Simulation summary

A neutral missing Te atom ($\mathrm{v_{Te}}$) in a sheet of GaTe (36-atom host supercell) was studied in PBE, where its thickness between the outermost atoms equals 5.350 Å, its average nearest-neighbor outward relaxation at the defect site equals -0.319 Å and its greatest distance moved by any host atom equals 0.385 Å. A sheet of SnGeSSe [Pmc21] (2 layers) was studied in HSE06@PBE (remark: doubtful), where its E$_{vac}$ − E$_{CBM}$ equals 3.83 eV. As measured, KI (Fm-3m) has a surface energy of 0.139 J/m² ((001) face, extrapolated to 0 K, cleavage or contact angle). a (110)-oriented CsCl-type KI surface (6.1 Å thick film) was studied in PBE+SOC (remark: doubtful: it includes the strain energy of another functional's geometry), where its surface energy γ equals 0.16 J/m2. Within PBE, Te substituting for Sb in Ca3NSb [Pm-3m] (1 in 7) is found to have a cell parameter a of 4.872 Å, an average of the 12 shortest interatomic distances from the doping site of 3.490 Å and a relative change in volume per atom of -0.076 %.